Density: calculated and measured

BiOsSe (P21/c). Calculations give 12.37 g/cm³ with r²SCAN and 12.52 g/cm³ with r2SCAN+rVV10. Measurements give 12.54 g/cm³ (arsenopyrite type, 298 K, X-ray density).

Ba2YCu3O7 (Pmmm). Calculations give 6.52 g/cm³ with r2SCAN+rVV10, 6.568 g/cm³ with GGA-PBEsol, 6.25 g/cm³ with GGA-PBE and 6.43 g/cm³ with r²SCAN. Measurements give 6.38 g/cm³ (X-ray density), 6.383 g/cm³ (X-ray density) and 6.4 g/cm³ (single crystal).

tetragonal WSi2 (I4/mmm). Calculations give 10.11 g/cm³ with DFT-LDA, 9.93 g/cm³ with GGA-PBEsol, 9.9 g/cm³ with r²SCAN, 9.714 g/cm³ with GGA-PBE and 9.95 g/cm³ with r2SCAN+rVV10. Experiment gives 9.8 g/cm³ and 9870 kg/m³, or 9.87 g/cm³ (C11b).

pyrite-type NiAs2 (Pa-3). Calculations give 7.436 g/cm³ with GGA-PBEsol, 7.628 g/cm³ with DFT-LDA, 7.113 g/cm³ with GGA-PBE and 7.29 g/cm³ with r²SCAN. Experiment gives 7.24 g/cm³ (pyrite, 298 K).

rock-salt CaS. Calculations give 2.565 g/cm³ with GGA-PBE, 2.672 g/cm³ with GGA-PBEsol, 2.59 g/cm³ with r²SCAN, 2.767 g/cm³ with DFT-LDA and 2.59 g/cm³ with HSE. In the lab it is 2.6 g/cm³ (cubic), 2.602 g/cm³ (oldhamite, at STP) and 2.59 g/cm³ (oldhamite, calculated from X-ray cell).

Tb3In5S12 (P21/m). Calculations give 5.29 g/cm³ with HSE and 5.26 g/cm³ with r²SCAN. Experiment gives 5.26 g/cm³ (monoclinic, X-ray density) and 5.4 g/cm³ (monoclinic).

Dy5S7 (C2/m). Calculations give 6.32 g/cm³ with r²SCAN and 6.4 g/cm³ with r2SCAN+rVV10. Measurements give 6.35 g/cm³.

hexagonal Pr(OH)3. Calculations give 4.64 g/cm³ with r²SCAN and 4.609 g/cm³ with GGA-PBE. Experiment gives 4730 kg/m³, or 4.73 g/cm³ (hexagonal).

ReAl6 (Cmcm). Calculations give 5.15 g/cm³ with r²SCAN, 5.139 g/cm³ with GGA-PBEsol, 5.18 g/cm³ with r2SCAN+rVV10 and 5.04 g/cm³ with GGA-PBE. In the lab it is 5.1 g/cm³ (X-ray).

cubic perovskite KNiF3. Calculations give 3.93 g/cm³ with HSE, 3.97 g/cm³ with r2SCAN+U, 3.94 g/cm³ with PBE0, 4.08 g/cm³ with GGA-PBEsol and 3.99 g/cm³ with r²SCAN. In the lab it is 3.986 g/cm³ (cubic perovskite, 298 K, X-ray density).

Ta3N5 (C2/m). Calculations give 9.89 g/cm³ with r²SCAN. In the lab it is 10.04 g/cm³ (Ti3O5 type, calculated from lattice constants, electron diffraction).

UFeC2 (P4/nmm). Calculations give 11.39 g/cm³ with r²SCAN. Measurements give 11.52 g/cm³ (tetragonal, X-ray).

Fe3Se4 (C2/m). Calculations give 7.516 g/cm³ with GGA-PBEsol and 5.58 g/cm³ with r²SCAN. Measurements give 6.52 g/cm³ (monoclinic, pseudo NiAs type, powder, 293 K, X-ray density from cell, neutron diffraction).

AuIn2 (Fm-3m). Calculations give 9.99 g/cm³ with r²SCAN, 10.15 g/cm³ with GGA-PBEsol, 10.2 g/cm³ with r2SCAN+rVV10, 9.468 g/cm³ with GGA-PBE and 10.14 g/cm³ with MS2. Experiment gives 10.3 g/cm³.

ThTe (Pm-3m). Calculations give 10.88 g/cm³ with GGA-PBEsol, 10.57 g/cm³ with derived from the RPA on the volume (on r2SCAN's orbitals), 10.44 g/cm³ with GGA-PBE, 10.36 g/cm³ with r²SCAN and 10.5 g/cm³ with r2SCAN+rVV10. In the lab it is 10.65 g/cm³ (CsCl type, X-ray density), 10.61 g/cm³ (CsCl type, X-ray density) and 10.63 g/cm³ (CsCl type, X-ray density).

CePO4 (P6222). Calculations give 4.13 g/cm³ with r2SCAN+rVV10, 4.08 g/cm³ with r2SCAN+U and 4.167 g/cm³ with GGA-PBEsol. In the lab it is 4.19 g/cm³ (hexagonal).